DFT results

* Ag2ZnSnSeS3 (Cm): HSE computed smallest direct band-gap energy E_g,dir 1.13 eV
* Ta24Al6C18Cl (P-62m), nonmagnetic calculation: r²SCAN D_calc 12.57 g cm⁻³, energy of cohesion 7.72 eV per atom, density of states at the Fermi level 0.322 per eV per atom
* Ni2ZrAl (Fm-3m): r²SCAN D_calc 6.95 g cm⁻³, energy above the convex hull of competing phases 31 meV per atom, energy of cohesion 5.25 eV per atom, density of states at the Fermi level 0.78 per eV per atom
* K2UTeO7 (P21/c): r2SCAN+rVV10 total magnetic moment per atom 0.00 μ_B/atom
* Ti4Zn2O (C2/m), (31-1) surface: GGA-PBEsol electron work function 4.00 eV
* (110)-oriented Y2HfO5 surface (Cmcm): r²SCAN E_vac − E_VBM 5.84 eV
* Co4Ga13 (C2/m): r²SCAN total magnetic moment per atom 0.00 μ_B/atom
* (001)-oriented CrFe4 surface (Fmmm): r²SCAN surface formation energy 2.51 J/m^2
* ordered LiTa0.125Nb0.875O3 (R3): PBE0 computed E_g 5.91 eV
* Y2O2(O2) (C2/m): G0W0@r2SCAN computed smallest vertical QP gap minus fundamental QP gap (G₀W₀ without e–h interaction) 0.18 eV
* Ti2TaO6 (P-31m): r²SCAN enthalpy of formation -3.19 eV per atom
* La2O2Te (I4/mmm): G0W0@r2SCAN, before the exciton computed G0W0 band gap without excitonic effects 3.33 eV